Simulation summary

NiFeB₂ [Imma]
functional: DFT (PBEsol)
net magnetization: 0.18 μB per atom

FeAgO₂ [R3̄m]
functional: WC
net magnetization: 0.26 μB per atom

NbVO₄ [P2₁/c]
functional: vdW-DF
net magnetization: 0.33 μB per atom

NiPSe₃ [R3], -1.5% biaxial strain in the (0001) plane
functional: DFT-LDA
net magnetization: 0.00 μB per atom

Ni₂MnFe₂ [I4mm]
functional: DFT (PBEsol)
remark: doubtful
net magnetization: 0.72 μB per atom

CuMnB₈ [C2/m], at 6 GPa
functional: DFT (PBE)
net magnetization: 0.05 μB per atom

V₂Se₃Te, atomically thin sheet, -1.2% biaxial strain in its plane
functional: r2SCAN meta-GGA
net magnetization: 0.33 μB per atom

Cr₂NaKSe₄ [C2/m], spins ferromagnetic
functional: DFT (PBEsol)
net magnetization: 0.75 μB per atom

NiCo2B [Pnma], +1.5% biaxial strain in the (001) plane
functional: optB88-vdW
net magnetization: 0.58 μB per atom

AlCoF₅ [Immm]
functional: DFT (PBEsol)
net magnetization: 0.43 μB per atom

FeMnCl₄, atomically thin sheet
functional: DFT (PBEsol)
net magnetization: 1.50 μB per atom

VSeTe [P-3m1], on the lattice of MoSeTe
functional: optB88-vdW
net magnetization: 0.30 μB per atom

Co₂CdO₃ [C2/m], +2% biaxial strain in the (001) plane
functional: PBEsol+U
net magnetization: 0.00 μB per atom

Mn6SnBi [P-6m2], -2% biaxial strain in the (11-20) plane
functional: DFT-LDA
net magnetization: 1.39 μB per atom

D03 GaFe₃
functional: WC
net magnetization: 1.46 μB per atom

ZnNi₄Mn₂Ge [C2/m], -2.4% uniaxial strain along [001]
functional: DFT (PBEsol)
net magnetization: 1.00 μB per atom

Sn₃CoHf₅ [P6₃/mcm]
functional: DFT (PBE)
net magnetization: 0.00 μB per atom

CrCo₄SiO₈ [C2]
functional: r2SCAN meta-GGA
net magnetization: 0.14 μB per atom

BiAlPd₂Mn₄ [Cm]
functional: revPBE
remark: not the ground state
net magnetization: 1.94 μB per atom

Ni₃Pd₃FeMn [Pmmm], +2.4% uniaxial strain along [010], other dimensions held
functional: DFT (PBEsol)
net magnetization: 1.23 μB per atom

NiFe₂Ru [P4/mmm]
functional: DFT (PBEsol)
net magnetization: 1.28 μB per atom

Ir₄Co₃CaO₁₂ [Im3̄]
functional: PBE+U
net magnetization: 0.25 μB per atom

Ti3Co3GeSi2 [P-62m], -1% uniaxial strain along [1-100]
functional: DFT (PBE)
net magnetization: 0.00 μB per atom

ThCr2Si2-type BaCo2As2 [I4/mmm], spins alternating (100) planes
functional: DFT-LDA
net magnetization: 0.00 μB per atom

RuTiSr₂O₆ [I4/m], +1.6% biaxial strain in the (001) plane, other dimensions held
functional: LAK
net magnetization: 0.20 μB per atom

NiLuGe₂ [Immm]
functional: DFT (PBE)
net magnetization: 0.00 μB per atom

CrSr₃O₄F [I4/mcm]
functional: r2SCAN meta-GGA
net magnetization: 0.00 μB per atom

B2 RhFe
functional: DFT-LDA
net magnetization: 2.08 μB per atom
measured: saturation moment per atom 1.85 μB (CsCl-type, polycrystal, 52.0 at.% Rh; high-temperature ferromagnetic phase, extrapolated to 0 K, magnetization)

VZnNa₂F₇ [Imma]
functional: PBE+U
net magnetization: 0.18 μB per atom

Ag₂Cr₆NaO₁₂ [P3̄]
functional: PBE+U
net magnetization: 0.71 μB per atom

MnFeCo6 [P4/mmm]
functional: DFT (PBE)
remark: doubtful
net magnetization: 1.67 μB per atom

NiPd [P3̄m1], -3% biaxial strain in the (0001) plane
functional: DFT (PBEsol)
net magnetization: 0.46 μB per atom